- Ni3Cu2Al (C2/m): DFT-LDA mean density of states in a window of roughly ±0.2 eV centred on EF 0.468 states/eV per atom
- Fe3PtNi2 (Cmmm, No. 65), +1.2% shear strain between [001] and [100]: AM05 mean density of states in a window of roughly ±0.2 eV centred on EF 0.621 states/eV per atom, degree of spin polarisation around EF -40.84 %, highest spin moment of any atom 2.682 μB
- MnIrCoAl (P4/nmm, No. 129), +2.4% uniaxial strain along [001]: MS-B86bl mean density of states in a window of roughly ±0.2 eV centred on EF 0.611 states/eV per atom, degree of spin polarisation around EF 70.44 %, highest spin moment of any atom 3.189 μB
- chromium monosilicide (P2_13, No. 198): vdW-DF2 (remark: doubtful: the average over energy may be far from the value at the Fermi level itself, and can even change the other way) mean density of states in a window of roughly ±0.2 eV centred on EF 1.055 states/eV per atom